Computed values

clean Ru(0001), H2 adsorbed on a full inhibitor layer of 2,2,6,6-tetramethyl-3,5-heptanedione (enol) (bound by Hthd → C11H19O2* + ½ H2; 1.9 per nm²), 1.57 nm² slab cell, gas phase at 10 Pa by transition-state theory on r2SCAN+rVV10 (remark: this method missed its lab check on layers' densities and losses) => log10 of the equilibrium fractional coverage by the intact molecule, ignoring reactions (250 °C) -4.4
clean W(110), H2 adsorbed on a full inhibitor layer of butyl(dimethylamino)dimethylsilane (bound by SiMe2(nBu)(NMe2) → SiC8H20N* + ½ H2; 2.0 per nm²), 1.48 nm² slab cell, gas phase at 10 Pa by transition-state theory on optB88-vdW//r2SCAN+rVV10 (remark: r2SCAN+rVV10 missed its lab check on layers' densities and losses) => log10 of the equilibrium fractional coverage by the intact molecule, ignoring reactions (250 °C) -5.6
amorphous Si₃N₄ surface with 4.3 NH₂ nm⁻² and 4.3 NH nm⁻², Mo(C6H6)2 adsorbed on a full inhibitor layer of acetylacetone (enol) (bound by Hacac + NH2* → C5H7O2* + NH3; 3.4 per nm²), 1.16 nm² slab cell, gas phase at 10 Pa by transition-state theory on rev-vdW-DF2//r2SCAN+rVV10 (remark: not checked against measurements; a structure isn't fully relaxed; one patch of a glass that a learned potential made; the slab has a lower form; with estimated vibrations) => log10 of the equilibrium fractional coverage by the intact molecule, ignoring reactions (250 °C) -8.1
clean Ir(111), MoCl5 adsorbed on a full inhibitor layer of (dimethylamino)trimethylsilane (bound by SiMe3(NMe2) → SiC5H14N* + ½ H2; 1.9 per nm²), less one molecule per cell,, 1.59 nm² slab cell, gas phase at 10 Pa by transition-state theory on optB88-vdW//r2SCAN+rVV10 (remark: not checked against measurements; with estimated vibrations) => log10 of the equilibrium fractional coverage by the intact molecule, ignoring reactions (400 °C) 0.0